compound & symmetry & theory & result \\
\hline
LiSc2I6 & P-1 & r2SCAN+rVV10 shifted to the HSE06 gap & RI at 589 nm (along b) 0.14; n (λ = 589 nm, E at 26° to a) 2.15; RI at 589 nm (33° from the c axis) 2.26 \\
Rh$_{2}$O$_{3}$(II) & - & r2SCAN shifted to the HSE06 gap & a-axis refractive index at 589 nm 3.43; RI at 589 nm (along b) 3.67; RI at 589 nm (along c) 3.79 \\